{"formula": "lanthanum lutetium oxide", "sg": "P3m1", "case": "(11-20) facet, 5.6 Å slab", "xc": "PBEsol", "ionization energy [eV]": 3.95}
{"formula": "Cs2Al2P2S", "sg": "C2/m", "case": "(110) facet, 11.2 Å slab", "xc": "LDA", "ionization energy [eV]": 3.40}
{"formula": "sodium nickel dioxide", "sg": "Pmmn", "case": "(010) facet, 9.0 Å slab", "xc": "r2SCAN", "ionization energy [eV]": 4.18}
{"formula": "Ba4N2HBr", "sg": "R-3m", "case": "(11-20) facet, 6.0 Å slab", "xc": "HISS", "ionization energy [eV]": 2.84}
{"formula": "InAsF6", "sg": "R-3", "case": "(11-20) facet, 7.6 Å slab", "xc": "HISS+SOC", "ionization energy [eV]": 8.56}
{"formula": "Nb2O2F3", "sg": "C2/c", "case": "(001) facet, 10.7 Å slab", "xc": "r2SCAN+rVV10", "ionization energy [eV]": 4.22}
{"formula": "Sc2CS", "sg": "P63/mmc", "case": "(11-20) surface, 3.4 Å film", "xc": "rev-vdW-DF2", "ionization energy [eV]": 4.51}
{"formula": "Co2BiO6", "sg": "P-31m", "case": "(11-20) surface, 4.9 Å film", "xc": "HSE06", "ionization energy [eV]": 7.38}
{"formula": "SrPdF6", "sg": "R-3m", "case": "(11-20) facet, 10.9 Å slab", "xc": "HISS", "ionization energy [eV]": 11.26}
{"formula": "CaAl2Te4", "sg": "I422", "case": "(100) surface, 4.0 Å film", "xc": "PBEsol", "ionization energy [eV]": 5.51}
{"formula": "Sn4GeSe5", "sg": "I4", "case": "(100) facet, 13.9 Å slab", "xc": "PBEsol", "ionization energy [eV]": 4.33}
{"formula": "Sn4GeTe5", "sg": "I4", "case": "(110) facet, 13.9 Å slab", "xc": "WC", "ionization energy [eV]": 4.52}
{"formula": "MgHg2SeTe2", "sg": "Cm", "case": "(010) facet, 9.0 Å slab", "xc": "PBEsol", "ionization energy [eV]": 5.39}
{"formula": "BaYAgSe3", "sg": "Cmcm", "case": "(110) surface, 4.0 Å film", "xc": "r2SCAN+rVV10", "ionization energy [eV]": 4.84}
{"formula": "Zn4SSe3", "sg": "P3m1", "case": "(11-20) facet, 9.8 Å slab", "xc": "SCAN+rVV10", "ionization energy [eV]": 6.11}
{"formula": "Zr2N2O", "sg": "C2/m", "case": "(010) facet, 8.5 Å slab", "xc": "PBEsol", "ionization energy [eV]": 4.59}